Computed values

Hf3Zr2Al in Cmmm, No. 65 | DFT-r2SCAN | density of electronic states at ε_F: 0.94 per eV per atom